Computed values

r2SCAN gives HfZr3N4 (Cmmm) a longest distance from Zr to its first shell of neighbours of 2.328 Å.

r2SCAN gives HfZr3O8 (Amm2) a longest distance from Zr to its first shell of neighbours of 2.078 Å.

PBEsol predicts that Zr4PtZn (C2/m) (+3% uniaxial strain along [100]) has a longest distance from Zr to its first shell of neighbours of 3.839 Å and a mean transverse strain of -1.132 %.

PBEsol gives ZrTiSi4 (Amm2) (at 8 GPa) a longest distance from Zr to its first shell of neighbours of 2.932 Å and a change in volume of -5.174 %.

PBEsol gives ZrSi2O6 (C222) (-1% uniaxial deformation along [010]) a longest distance from Zr to its first shell of neighbours of 1.946 Å and a mean transverse strain of 0.349 %.

r2SCAN predicts that Ba3ZrTi2O9 (Pmm2) (+2.4% biaxial strain parallel to (001)) has a longest distance from Zr to its first shell of neighbours of 2.195 Å and a strain normal to the (001) plane of -1.904 %.

r2SCAN gives ZrNiSi2 (Pmc21) (+1% biaxial strain parallel to (100)) a longest distance from Zr to its first shell of neighbours of 3.120 Å and a strain normal to the (100) plane of -1.049 %.

r2SCAN+D3(BJ) predicts that HfZr2TiSe8 (P2/m) (+0.5% biaxial strain in the (100) plane) has a longest distance from Zr to its first shell of neighbours of 2.701 Å and a strain normal to the (100) plane of -0.241 %.

r2SCAN predicts that HfZrTi2O8 (C222) has a longest distance from Zr to its first shell of neighbours of 2.166 Å.

PBE gives HfZrN2 (C2/m) (-1.2% uniaxial deformation along [010]) a longest distance from Zr to its first shell of neighbours of 2.313 Å and a mean transverse strain of 0.338 %.

PBE predicts that HfZrN (Cmmm) (-3.6% biaxial strain parallel to (100)) has a longest distance from Zr to its first shell of neighbours of 2.191 Å and a strain normal to the (100) plane of 2.207 %.

PBEsol gives Hf2ZrTiO8 (C222) a longest distance from Zr to its first shell of neighbours of 2.097 Å.

PBE gives HfZrO4 (Pban) (+1% biaxial strain in the (100) plane) a longest distance from Zr to its first shell of neighbours of 2.078 Å and a strain normal to the (100) plane of -0.393 %.

PBE predicts that ZrMo2O8 (C2/c) (+1% uniaxial strain along [100]) has a longest distance from Zr to its first shell of neighbours of 2.368 Å and a mean transverse strain of -0.492 %.

PBE predicts that Hf3ZrO8 (Pmm2) (+0.8% biaxial strain parallel to (001)) has a longest distance from Zr to its first shell of neighbours of 2.085 Å and a strain normal to the (001) plane of -0.313 %.

r2SCAN+D3(BJ) gives HfZrTa2Se8 (P2/m) (+3% biaxial strain parallel to (001)) a longest distance from Zr to its first shell of neighbours of 2.709 Å and a strain normal to the (001) plane of -1.387 %.

PBE gives BaAg2ZrTe4 (Cmm2) (+3% uniaxial strain along [100]) a longest distance from Zr to its first shell of neighbours of 2.781 Å and a mean transverse strain of -1.183 %.

PBE gives ZrVW (Imma) (+2.4% biaxial strain parallel to (010)) a longest distance from Zr to its first shell of neighbours of 3.321 Å and a strain normal to the (010) plane of -2.902 %.

PBEsol predicts that ZrPdNi2Si4 (Pm) (+3% biaxial strain parallel to (001)) has a longest distance from Zr to its first shell of neighbours of 3.272 Å and a strain normal to the (001) plane of -5.073 %.

PBE gives KBiZr2O6 (Pmm2) (+3.6% uniaxial deformation along [010]) a longest distance from Zr to its first shell of neighbours of 2.313 Å and a mean transverse strain of -1.069 %.

PBEsol gives Zr2NbRu3Si3 (Amm2) (-3% uniaxial strain along [010]) a longest distance from Zr to its first shell of neighbours of 3.067 Å and a mean transverse strain of 1.058 %.

PBEsol gives ZrS2 (Pca21) (-1.5% uniaxial strain along [100]) a longest distance from Zr to its first shell of neighbours of 2.677 Å and a mean transverse strain of 0.547 %.

PBE predicts that Hf4Zr2C3N3 (Cm) (+2.4% biaxial strain parallel to (010)) has a longest distance from Zr to its first shell of neighbours of 2.453 Å and a strain normal to the (010) plane of -1.204 %.

PBEsol predicts that BaSrZr2O6 (Amm2) (+1% biaxial strain parallel to (001)) has a longest distance from Zr to its first shell of neighbours of 2.128 Å and a strain normal to the (001) plane of -0.757 %.